Crystal; Space group; Case; Functional; Result
monoclinic Ag₃LaP₂S₈; No. 15; fluorine-on-sulfur substitution (FS), 8f site, fractional coordinates 0.14, 0.25, 0.31; r²SCAN with HSE06 band edges; "E(+/-) - E_VBM 1.43 eV; E_CBM - E(+/-) 1.61 eV"
(11-2)-oriented monoclinic Bi₂La₆Sb₃Se surface; No. 12; Bi2La6Sb3Se termination above Bi2La6Sb3Se; r²SCAN+rVV10; surface energy σ 0.65 J m-2